1. strontium zirconium iron oxide Sr3ZrFe2O9 (P4/mmm): HSE06 magnetic moment 0.53 μB per atom
2. calcium copper oxide CaCu3O4 (Cmmm), -0.5% uniaxial strain along [010]: r2SCAN+D3(BJ) magnetic moment 0.12 μB per atom
3. Co5PdCu2 (R3m): r2SCAN magnetic moment 1.18 μB per atom
4. intermetallic CaFeSn2 (Cmcm): mBEEF magnetic moment 0.00 μB per atom
5. intermetallic Cr3Co (Pm-3n), on the lattice of Cr3Pd: r2SCAN+SOC magnetic moment 0.71 μB per atom
6. cubic perovskite TlNiF3 (Pm-3m), -1% biaxial strain in the (110) plane: Hartree-Fock magnetic moment 0.00 μB per atom; vs measured: unstrained TlNiF3 (6H, P63/mmc): saturation moment per atom = 0.084 μB (77 K)
7. intermetallic WFe2Ni (P4/mmm): PBEsol magnetic moment 0.40 μB per atom
8. lead cobalt sulfide PbCoS2 (P4/nmm), spins alternating (100) planes: r2SCAN (remark: doubtful) magnetic moment 0.00 μB per atom
9. MnRhNiIn (Pmmm): AM05 magnetic moment 1.14 μB per atom
10. intermetallic DyAgCu4 (F-43m), on the lattice of UAgCu4: r2SCAN magnetic moment 0.82 μB per atom; vs measured: unstrained DyAgCu4 (AuBe5 type, F-43m): saturation moment per atom = 1.47 μB (polycrystal, 4.2 K, extrapolated to infinite field, Faraday magnetization)
11. intermetallic FeNi5 (P4/mmm), +2% biaxial strain in the (001) plane: EV93 magnetic moment 0.98 μB per atom
12. ferberite (iron(II) tungstate), +2.25% biaxial strain in the (001) plane: PBEsol magnetic moment 0.67 μB per atom
13. BaPbScTiO6 (F-43m): PBEsol magnetic moment 0.09 μB per atom
14. manganese rhodium tungsten oxide MnRh2WO8 (Cmmm): PBEsol magnetic moment 0.22 μB per atom
15. cobalt platinum silicide CoPt7Si2 (I4/mmm): r2SCAN magnetic moment 0.28 μB per atom
16. intermetallic Mn3Al5 (Cmmm), +0.75% biaxial strain in the (001) plane: r2SCAN magnetic moment 0.00 μB per atom
17. hafnium titanium oxide Hf2TiO5 (Cmc21), at 4 GPa: r2SCAN+D3(BJ) magnetic moment 0.25 μB per atom
18. nickel iron titanium oxide NiFe2TiO6 (R3): optB88-vdW magnetic moment 0.40 μB per atom
19. intermetallic VCd3 (Pm-3m), on the lattice of NbCd3: PBEsol magnetic moment 0.38 μB per atom
20. MgMn2SSe2 (Imm2): PBEsol+SOC (remark: not the ground state) magnetic moment 1.67 μB per atom
21. SeO4 (C2/c): MVS (remark: not the ground state) magnetic moment 0.40 μB per atom
22. cobalt oxide Co2O (Pnnm): PBEsol magnetic moment 1.34 μB per atom
23. intermetallic NbRh2Fe (P4/mmm): PBEsol magnetic moment 0.78 μB per atom
24. CuCrO2 (P63/mmc), spins parallel: PBEsol magnetic moment 0.75 μB per atom